We ran PBEsol on Y-substituted wurtzite Al₀.₇₅Sc₀.₂₅N (16.7% cation-site substitution) (uniform switching path through layered-hexagonal, (0001) film, ε_biax = +3%, one quasirandom Al₂₈Sc₁₂Y₈N₄₈ cell) (remark: not checked against measurements) and found that its ferroelectric switching barrier is 64.9 meV per formula unit and its reaction energy of polarization switching, E_final − E_initial, without dopant rearrangement is 3.1 meV per formula unit.
When ZnMe2 adsorbed on hydroxylated bixbyite In2O3(111), with 3.4 bridging OH per nm² (undissociated, 0.56 molecules/nm²) is calculated with r²SCAN+rVV10 (remark: at best metastable, as a reacted form is lower in r2SCAN+rVV10), the distortion energy of the surface on adsorption is 0.09 eV, the adsorbate deformation energy is 0.32 eV, the interaction term of the adsorption energy, with adsorbate and surface in their deformed geometries is -1.47 eV and the ΔE_c,nl on adsorption (nonlocal dispersion term) is -0.36 eV.
When the bond scission of adsorbed MoO(C₆H₆) that gives Mo(C₆H₆)* and O* on molybdenum (110) is calculated with rev-vdW-DF2 (remark: this method missed its lab check; the saddle has no imaginary mode on a rigid slab; the barrier may be too low, as DFT didn't follow the whole path), the E_TS − E_IS, with the adsorbed reactant as initial state is 0.86 eV.
We ran transition-state theory on rev-vdW-DF2//r²SCAN+rVV10 on tetrakis(dimethylamido)hafnium adsorbed on a full inhibitor layer of diethyl sulfide (bound by Et2S → C2H5S* + C2H5*; 2.7 per nm²), less one molecule per cell, on clean tungsten (110) surface (1.48 nm² supercell, gas pressure 10 Pa) (remark: not checked against measurements; with estimated vibrations) and found that its lg θ_eq for molecular adsorption at 250 °C, with no reactions considered is -8.4.
We ran ωB97M-V/SMD//B3LYP-D4 on the third transition state in the aqueous cleavage of the Si-N bond of Si(NH2)3-NHSi(NH2)3 (a cluster model of silicon nitride) by water (3 further explicit waters, in pure water, associative path; at this point: Si-N breaks) and found that its Wiberg bond order between the central Si and the leaving N is 0.19, its partial charge on the central Si from IAO population analysis is 1.73 e and its IAO partial charge of the leaving nitrogen atom is -0.98 e.
We ran HSE06 (relaxed in HSE06) on interstitial O in amorphous InGaZnO4 of low density (5.24 g/cm³) (at a site where it rests at charge 0 as a peroxide ion, with O bonded to Ga at 1.93 Å, Zn at 2.25 Å, In at 2.48 Å, and O bonded to Zn at 2.11 Å, In at 2.15 Å, Zn at 2.38 Å) (remark: a learned potential made the glass; not checked against measurements, and a related check on crystals missed; one site in one model; a lower form of another sort isn't counted) and found that its correlation energy U is -0.65 eV.
When the reaction HCO* → CH* + O* on Rh(111) precovered with 4.0 CHC per nm² (1.01 nm² cell) is calculated with optB88-vdW//rev-vdW-DF2 (remark: not checked against measurements; the surface itself rearranges; the layer rearranges into a lower form than its reference), the ΔE of reaction with adsorbates at infinite separation is -0.23 eV.
We ran optB88-vdW//rev-vdW-DF2 on the reaction Ti(N(CH3)2)2* → Ti(N(CH3)2)* + N(CH3)2* on Si/Ti-terminated C54-TiSi2(131) (axes a < b < c) (remark: the same calculation in rev-vdW-DF2 missed its lab check) and found that its E_TS − E_IS, with the adsorbed reactant as initial state is 1.66 eV.
We ran RPBE on r²SCAN geometries on Pt diffusion via vacancies in nickel monoaluminide (NiAl) (Pm-3m, #221) (substituting for Ni, as a complex with a vacant Ni site) (remark: not checked against measurements; activation energies built on it missed their lab check) and found that its barrier to long-range 3D migration is 2.64 eV and its highest saddle-point energy for solute jumps, relative to the most stable solute–vacancy pair is 2.64 eV.
When Au_3 cluster on the clean α-Al₂O₃(0001) surface (unreacted with the surface) is calculated with PBEsol (remark: the same calculation in r2SCAN+rVV10 missed its lab check; the flat form isn't level), the energy of the heaped or upright form less the flat-lying form is 0.29 eV.
When a surface Co atom (bonded to H and 9 Co; level with the adsorbate-free surface's top heavy atom; one of 3 alike) beside adsorbed atomic H on bare Co(0001) (coverage 1.19 per nm²) is calculated with RPBE ΔSCF on r²SCAN+rVV10 geometries (remark: its calibration, in a metal, may not carry over; about the mean of a spin-split line), the cobalt 2p3/2 electron binding energy below the Fermi level after calibration against a single experimental peak is 778.15 eV.
We ran HSE06 on a Ca substitutional in diamond (carbon) (remark: the host's gap may be too narrow) and found that its double donor level (+2/+1) above E_v is 0.85 eV, its double donor level (+2/+1) below E_c is 4.45 eV, its donor level (+1/0) above E_v is 1.60 eV, its donor level (+1/0) below E_c is 3.70 eV, its acceptor level (0/-1) above E_v is 2.38 eV and its acceptor level (0/-1) below E_c is 2.92 eV.
We ran TASK on Ni₂Si₂Zr (I4/mmm, #139) (remark: not checked against measurements) and found that its spin-summed Fermi surface area is 31.4 Å⁻², its ⟨v_F⟩ is 5.97 ×10⁵ m/s and its electronic density of states at the Fermi energy, N(E_F) is 0.479 states/(eV atom).
When Co(PF3) adsorbed on Si-terminated CoSi2(111) is calculated with r²SCAN+rVV10//rev-vdW-DF2 (remark: the same calculation in rev-vdW-DF2 missed its lab check), the ΔE_form (ref. Co(s), HF(g), PH₃(g), H₂(g)) is -3.55 eV.
We ran ωB97M(2)//PBE0-D3(BJ) on the gas-phase reaction SiH3(NEt2) → SiH3(NHEt) + C2H4 (remark: not checked against measurements) and found that its enthalpy of activation at 298 K (one step) is 286.9 kJ/mol.
We ran ωB97M(2)//PBE0-D3(BJ) on the gas-phase reaction PCl2(NMe2) → PCl2 + NMe2 (remark: not checked against measurements) and found that its bond dissociation enthalpy at 298 K is 312.5 kJ/mol.
We ran HSE06 on r²SCAN geometries on an O atom (bonded to 3 Ga at 1.84 to 1.90 Å) (the higher in coupling of 2 such) in Ga₂O₃ (amorphous) (quenched sample no. 1, free of defects) (remark: such values missed their lab check; a learned potential made the glass) and found that its ¹⁷O NMR quadrupolar coupling parameter C_Q is 5.52 MHz.
We ran r²SCAN+rVV10 on HfO₂:Mg (Pca2₁, 6.25% cation-site substitution, 3.12% of O sites vacant for charge balance) ((111) layer biaxially strained by +2%, one Hf₃₀Mg₂O₆₂ quasirandom cell, no configurational averaging) (remark: not checked against measurements) and found that its calculated energy gap (counting any defect levels) is 4.40 eV.
When SiI₃N(C(CH₃)(NCH(CH₃)₂))(CH(CH₃)₂)* → iPr-amd* + SiI₃* on the Ni/Si-terminated NiSi(111) surface (iPr-amd: N,N'-diisopropylacetamidinate) is calculated with rev-vdW-DF2 (remark: this method missed its lab check; only an estimate, as no saddle converged; the top lies below the separated reactants or products), the energy of the activated complex relative to the reactant in the gas phase is -0.75 eV.
We ran r²SCAN+rVV10 on tricarbonyl(1,3-cyclohexadiene)ruthenium adsorbed on a full inhibitor layer of acetic acid (bound by AcOH → C2H3O2* + ½ H2; 5.6 per nm²) on clean TiN(100) (in-plane cell area 1.78 nm²) (remark: its electronic state is in doubt) and found that its shortest carbon–hydrogen distance, from the molecule to an inhibitor is 2.72 Å, its z-position of the precursor Ru relative to the top heavy atom of the undisturbed layer is 2.9 Å and its net Bader charge of the adsorbed molecule is -0.01 e.
We ran rev-vdW-DF2 on CH₃N(ads) → CH₃(ads) + N(ads) on Si-terminated tetragonal MoSi₂(112) (remark: this method missed its lab check) and found that its E_TS − E_IS, with the adsorbed reactant as initial state is 2.01 eV.
When dicarbonyl(cyclopentadienyl)cobalt adsorbed on a full inhibitor layer of acetylacetone (enol) (bound by Hacac → C5H7O2* + ½ H2; 2.5 per nm²) on clean ruthenium (0001) surface (in-plane cell area 1.57 nm²) is calculated with rev-vdW-DF2//r²SCAN+rVV10 (remark: not checked against measurements; it binds more strongly between the inhibitors), the molecular ΔE_ads (negative for binding) is -0.61 eV.
When an O atom (bonded to 2 In and 2 Zn; 2.66 Å from the defect) at an O vacancy holding one H (charge +1; as H on metal; the missing O was bonded to 3 In and 1 Zn; nearest metals Zn at 1.9 Å, In at 2.2 Å, In at 2.4 Å, In at 2.6 Å and In at 3.5 Å) in a-In–Ga–Zn–O with cation ratio In:Ga:Zn = 2:1:1 is calculated with HSE06 on r²SCAN geometries (remark: such values missed their lab check; a learned potential made the glass), the ¹⁷O NMR quadrupolar coupling parameter C_Q is -1.22 MHz.
When the P21/c monoclinic phase of HfO₂ with Eu dopants at 6.25% of cation sites and charge-neutralizing O vacancies at 1.56% of sites (zero external stress, random alloy modelled by one Hf₃₀Eu₂O₆₃ SQS) is calculated with r²SCAN+rVV10 (remark: not checked against measurements), the min(a_pc, b_pc, c_pc) is 5.137 Å, the pseudocubic lattice parameter b_pc, with a_pc ≤ b_pc ≤ c_pc is 5.194 Å and the longest pseudocubic axis is 5.300 Å.
When Ge-site P neighboring Si-site P in zincblende Si₀.₅Ge₀.₅ (alloy with ordered site occupancies, energetically preferred defect structure taken separately for each charge) is calculated with DD-r²SCAN (remark: not checked against measurements), the relaxation volume in charge state 0 is -1.4 Å³, the formation energy sensitivity to equibiaxial tensile strain in the (001) plane for the defect with charge 0, ∂E_form/∂ε is 10 meV/%, the rate of change of the formation energy with uniaxial-stress tensile strain along [110], q = 0, lowest value over orientations is -61 meV/% and the dE_f/dε for uniaxial stress ∥ [110] (ε > 0 in tension, q = 0, max. over orientations) is 71 meV/%.
We ran r²SCAN on the substitutional Ag-Cl pair (both on Cu sites) in copper (Cu) (Fm-3m, #225) (supercell size: 108 sites) (remark: not checked against measurements; only an order of magnitude, with no vibrational entropy) and found that its log₁₀ K_eq for the pairing reaction X + Y ⇌ XY at 100 °C (dilute limit, concentrations normalized per host atom) is 2.7 and its log₁₀ K_eq for the pairing reaction X + Y ⇌ XY at 400 °C (dilute limit, concentrations normalized per host atom) is 2.1.
When HCHO on Si-terminated NbSi₂(10-12) is calculated with detailed balance with unit sticking on RPBE//rev-vdW-DF2 (remark: the same calculation in rev-vdW-DF2 missed its lab check on binding energies; the surface itself rearranges), the log10(k_des/s⁻¹) at 200 °C is 6.8, the log10(k_des/s⁻¹) at 300 °C is 8.7 and the log10(k_des/s⁻¹) at 400 °C is 9.9.
We ran PBEsol on rescaled r²SCAN geometries on a F interstitial defect in titanium monosilicide (TiSi) (Pnma, #62) (in 1 bar HF + 1 bar H₂, provided no compound precipitates) (remark: not checked against measurements) and found that its common logarithm of the equilibrium F-to-host atom ratio in solid solution at 100 °C is -36.5, its common logarithm of the equilibrium F-to-host atom ratio in solid solution at 400 °C is -22.5 and its common logarithm of the equilibrium F-to-host atom ratio in solid solution at 800 °C is -15.9.
We ran PBEsol on the band of the Mo-Cl stretch of Cl bonded to Mo (mixed with the wag of NH2 bonded to Si; 2 modes per cell) at the reacting site after the step N-H* + MoO2Cl2 → N-MoO2Cl* + HCl on NH₂/H-terminated Si(100)-(2×1) (one of each per dimer, all NH₂ on the same side of the dimer row) (1.2 nm² per periodic cell) (remark: not checked against measurements; the product may have lower forms; rough, from few k-points) and found that its infrared intensity per cell, sum of the two in-plane polarizations is 580 km/mol.
When the gas-phase reaction SiCl3OCH3 → SiHCl3 + HCHO is calculated with ωB97M-V//PBE0-D3(BJ) (remark: this method missed its lab check on main-group barriers), the activation enthalpy at 298 K (one step) is 338.6 kJ/mol.
We ran r²SCAN+rVV10 on wurtzite Al₀.₆₇Sc₀.₃₃N with 4.17% Ti on the cation sublattice and 4.17% C on the anion sublattice (zero external stress, random alloy modelled by one Al₃₀Sc₁₆Ti₂C₂N₄₆ SQS) (remark: this method missed its lab check) and found that its high-frequency relative permittivity ε_∞ perpendicular to c is 5.27 and its high-frequency dielectric constant parallel to the c axis is 5.54.
When the perfect screw dislocation in Ge (Fd-3m) (Burgers vector 1/2⟨110⟩, line along ⟨110⟩, core structure: shuffle set, in the middle of a six-membered ring, dipole array with cores 19 Å apart) is calculated with dielectric-dependent r²SCAN hybrid on r²SCAN geometries (remark: the same calculation in HSE06 missed its lab check; the cell has little or no gap, so it may not be converged; an electronic state is unsure), the highest occupied electronic state referenced to the bulk valence band edge (bulk E_g = 0.59 eV) is 0.10 eV and the LUMO energy above the bulk valence-band edge, with a bulk bandgap of 0.59 eV is 0.25 eV.